Computed values

| Compound | Space group | Case | Method | Remark | Result |
|---|---|---|---|---|---|
| alpha-quartz SiO2 | P3221 | Cu on Si's site, charge -2, spin 1/2, about C2 symmetry, nucleus: Cu with 4 O at 1.87 to 1.93 Å, part of the defect and with the most spin | r2SCAN on HSE06 geometries | - | N↑ − N↓ in the atom's Voronoi cell 0.753 electrons |
| InGaZnO4 in the amorphous state | - | Ga atom (bonded to 4 O; 2.96 Å from the defect) at an O vacancy holding one H (charge -1; as H on metal; the missing O was bonded to 3 In and 1 Ga; nearest metals In at 1.6 Å, In at 1.8 Å, In at 2.2 Å, Zn at 3.5 Å and Ga at 3.6 Å) | r2SCAN | such values missed their lab check; a learned potential made the glass; metals trap two of the electrons, and in HSE06 such forms are almost never as stable as charge +1 | ⁷¹Ga C_Q 21.1 MHz; electric field gradient asymmetry parameter 0.44 |